Computed values

r²SCAN gives orthorhombic Ni6Zn5Ge (space group Cmmm) an absorption cross section per unit volume of a small sphere in water from 400 to 700 nm of 26 μm²/μm³ and an absorption cross section per unit volume of a small sphere in water from 700 to 1350 nm of 6.4 μm²/μm³.
r²SCAN predicts that tetragonal Yb5Ag3 (space group I4/mcm) has an absorption cross section per unit volume of a small sphere in water from 400 to 700 nm of 27 μm²/μm³ and an absorption cross section per unit volume of a small sphere in water from 700 to 1350 nm of 4.7 μm²/μm³.
r²SCAN predicts that Sr2CaMg9 (space group R-3m) has an absorption cross section per unit volume of a small sphere in water from 400 to 700 nm of 23 μm²/μm³ and an absorption cross section per unit volume of a small sphere in water from 700 to 1350 nm of 3.6 μm²/μm³.
r2SCAN+rVV10 gives AgSn2Sb2 (space group C2/m) an absorption cross section per unit volume of a small sphere in water from 400 to 700 nm of 8.7 μm²/μm³ and an absorption cross section per unit volume of a small sphere in water from 700 to 1350 nm of 3.3 μm²/μm³.
r²SCAN predicts that rhombohedral Mg2SbN (space group R-3m) has an absorption cross section per unit volume of a small sphere in water from 400 to 700 nm of 22 μm²/μm³ and an absorption cross section per unit volume of a small sphere in water from 700 to 1350 nm of 3.7 μm²/μm³.
r²SCAN gives OsB2 (space group P63/mmc) an absorption cross section per unit volume of a small sphere in water from 400 to 700 nm of 11 μm²/μm³ and an absorption cross section per unit volume of a small sphere in water from 700 to 1350 nm of 6.3 μm²/μm³.
r²SCAN gives tetragonal Hf2GeAs (space group P4/mmm) an absorption cross section per unit volume of a small sphere in water from 400 to 700 nm of 12 μm²/μm³ and an absorption cross section per unit volume of a small sphere in water from 700 to 1350 nm of 9.3 μm²/μm³.
r²SCAN predicts that cubic NbMn4Rh (space group F-43m) has an absorption cross section per unit volume of a small sphere in water from 400 to 700 nm of 10 μm²/μm³ and an absorption cross section per unit volume of a small sphere in water from 700 to 1350 nm of 3.1 μm²/μm³.
r²SCAN gives monoclinic Y6Si2PSe3 (space group C2/m) an absorption cross section per unit volume of a small sphere in water from 400 to 700 nm of 15 μm²/μm³ and an absorption cross section per unit volume of a small sphere in water from 700 to 1350 nm of 6.1 μm²/μm³.
r²SCAN predicts that Ti2FeCoPt2Al2 (space group P-4m2) has an absorption cross section per unit volume of a small sphere in water from 400 to 700 nm of 9.6 μm²/μm³ and an absorption cross section per unit volume of a small sphere in water from 700 to 1350 nm of 4.2 μm²/μm³.
r²SCAN gives orthorhombic Ca2PtGe (space group Amm2) an absorption cross section per unit volume of a small sphere in water from 400 to 700 nm of 21 μm²/μm³ and an absorption cross section per unit volume of a small sphere in water from 700 to 1350 nm of 6.5 μm²/μm³.
r²SCAN predicts that B11 ZrAg (space group P4/nmm) has an absorption cross section per unit volume of a small sphere in water from 400 to 700 nm of 12 μm²/μm³ and an absorption cross section per unit volume of a small sphere in water from 700 to 1350 nm of 4.1 μm²/μm³.
r²SCAN predicts that tetragonal ZrNb2Ge2 (space group P4/mbm) has an absorption cross section per unit volume of a small sphere in water from 400 to 700 nm of 13 μm²/μm³ and an absorption cross section per unit volume of a small sphere in water from 700 to 1350 nm of 4.5 μm²/μm³.
r²SCAN gives orthorhombic Ti3Si (space group Pmmn) an absorption cross section per unit volume of a small sphere in water from 400 to 700 nm of 13 μm²/μm³ and an absorption cross section per unit volume of a small sphere in water from 700 to 1350 nm of 4.5 μm²/μm³.
r²SCAN gives tetragonal Fe5IrPt2 (space group I4/mmm) an absorption cross section per unit volume of a small sphere in water from 400 to 700 nm of 13 μm²/μm³ and an absorption cross section per unit volume of a small sphere in water from 700 to 1350 nm of 5.1 μm²/μm³.
r²SCAN predicts that tetragonal VNi9Ga2 (space group P4/mmm) has an absorption cross section per unit volume of a small sphere in water from 400 to 700 nm of 12 μm²/μm³ and an absorption cross section per unit volume of a small sphere in water from 700 to 1350 nm of 2.3 μm²/μm³.